First-principles data

According to the study of adsorption in HSE06+D4 (starting from r2SCAN's structures), the (001) surface of Sr3Au3Al2 (Cmcm) has a ΔE$_{ads}$(COOH) at the HSE06-D4 level of -2.01 eV, a ΔE$_{ads}$(HCOO) at the HSE06-D4 level of -3.27 eV and a HSE06+D4 adsorption energy difference (COOH minus HCOO) of 1.263 eV.
At the the study of adsorption in HSE06+D4 (starting from r2SCAN+rVV10's structures) level, SrAgSn$_3$(112) (I4mm) (remark: on one of two sides that nearly tie) shows a ΔE$_{ads}$(COOH) at the HSE06-D4 level of -0.99 eV and a HSE06+D4 adsorption energy difference (COOH minus HCOO) of 1.00 eV.
At the the study of adsorption in HSE06+D4 (starting from r2SCAN's structures) level, Ta$_2$AuAl$_3$(20-21) (P6$_3$/mmc) shows a ΔE$_{ads}$(COOH) at the HSE06-D4 level of -2.64 eV, a HSE06+D4 adsorption energy difference (COOH minus HCOO) of 1.18 eV and a ΔE$_{ads}$(HCOO) at the HSE06-D4 level of -3.82 eV.
At the the study of adsorption in HSE06+D4 (starting from r2SCAN+rVV10's structures) level, the (001) surface of Na2AgSn2 (I41/amd) shows a ΔE$_{ads}$(COOH) at the HSE06-D4 level of -0.53 eV.
At the the study of adsorption in HSE06+D4 (starting from r2SCAN's structures) level, CaCu$_6$Ge$_2$(100) (P4/mmm) shows a ΔE$_{ads}$(COOH) at the HSE06-D4 level of -1.91 eV, a ΔE$_{ads}$(HCOO) at the HSE06-D4 level of -3.38 eV and a HSE06+D4 adsorption energy difference (COOH minus HCOO) of 1.464 eV.
At the the study of adsorption in HSE06+D4 (starting from r2SCAN's structures) level, Zr$_2$NiP(10-1) (P2$_1$/m) shows a ΔE$_{ads}$(COOH) at the HSE06-D4 level of -3.01 eV, a HSE06+D4 adsorption energy difference (COOH minus HCOO) of 1.22 eV and a ΔE$_{ads}$(HCOO) at the HSE06-D4 level of -4.23 eV.
At the the study of adsorption in HSE06+D4 (starting from r2SCAN's structures) level, ZrAuAl$_2$(111) (P4/mmm) shows a ΔE$_{ads}$(COOH) at the HSE06-D4 level of -1.70 eV, a HSE06+D4 adsorption energy difference (COOH minus HCOO) of 1.36 eV and a ΔE$_{ads}$(HCOO) at the HSE06-D4 level of -3.06 eV.
At the the study of adsorption in HSE06+D4 (starting from r2SCAN's structures) level, CaZnAl$_3$(112) (I4mm) shows a ΔE$_{ads}$(COOH) at the HSE06-D4 level of -1.76 eV, a HSE06+D4 adsorption energy difference (COOH minus HCOO) of 1.26 eV and a ΔE$_{ads}$(HCOO) at the HSE06-D4 level of -3.02 eV.